Simulation summary

- MgLaPd₂Ga (I4̄m2, no. 119), Pb on the Ga site (Pb_Ga), 1 in 5: PET-MAD-S 1.6 (machine-learned potential) energy of substitution 0.5 eV
- ZrNi₂Al₅ (I4/mmm, no. 139), W on the Zr site (W_Zr), 1 in 5: DFT-r2SCAN energy of substitution 2.1 eV
- In₃Al₄P₆As (Cm, no. 8), B on the Al site (B_Al) (site 3 of 4), 1 in 12: DFT-HSE06 energy of substitution 2.2 eV
- BaSrPt (F4̄3m, no. 216), Au on the Pt site (Au_Pt), 1 in 8: r2SCAN+rVV10 (remark: doubtful) energy of substitution 0.5 eV
- LaAuSb (P6₃/mmc, no. 194), As on the Sb site (As_Sb), 1 in 12: PET-OMat-S (machine-learned potential) energy of substitution 0.0 eV
- MoNi₂Si₃ (R3m, no. 160), Re on the Mo site (Re_Mo), 1 in 4: DFT-PBEsol energy of substitution 0.7 eV
- rutile germanium(IV) oxide, Te on the Ge site (Te_Ge), 1 in 8: DFT-r2SCAN (remark: doubtful) energy of substitution 4.9 eV
- Ti₃RuPd₄ (P4/mmm, no. 123), Pt on the Pd site (Pt_Pd) (next to 8 Pd, 1 Ru and 5 Ti), 1 in 16: PET-OMAD-S (machine-learned potential) energy of substitution -0.4 eV
- CoNi3Cu4 (P4mm), Li substituting for Cu (site 2 of 3), 1 in 16: DFT-r2SCAN energy of substitution 0.0 eV
- Pd2BiTe3 (P-3m1), P substituting for Te, 1 in 18: DFT-PBEsol energy of substitution 0.7 eV
- CaPdNi3B (P6/mmm), Al substituting for B, 1 in 6: PET-OMat-S (machine-learned potential) energy of substitution 1.3 eV
- Hf₅NbIn₂ (C2/m, no. 12), Sn on the In site (Sn_In), 1 in 8: BEEF-vdW (remark: doubtful: it includes the strain energy of another functional's geometry) energy of substitution -0.2 eV
- Ti₃AlC (R3̄m, no. 166), Cd on the Al site (Cd_Al), 1 in 7: PET-MAD-S 1.6 (machine-learned potential) energy of substitution 0.7 eV
- Ba₂CdAsBi (Cmc2₁, no. 36), Ge on the As site (Ge_As), 1 in 6: DFT-PBEsol energy of substitution 1.5 eV
- Cu₂InGaO₄ (Imm2, no. 44), S on the O site (S_O) (site 4 of 4), 1 in 16: r2SCAN+rVV10 (remark: doubtful: it includes the strain energy of another functional's geometry) energy of substitution 2.7 eV
- PdAsO₄ (I4₁md, no. 109), Sn on the As site (Sn_As), 1 in 6: r2SCAN+SOC (remark: doubtful: it includes the strain energy of another functional's geometry) energy of substitution -2.1 eV